First-principles data

monoclinic As2Se2S (#12) / G0W0 with spin-orbit coupling / computed E_gap 1.1 eV; vs experiment: As2Se2S (amorphous): optical gap 1.62 eV (298 K, photon energy where absorption coefficient is about 8 cm-1, optical transmission)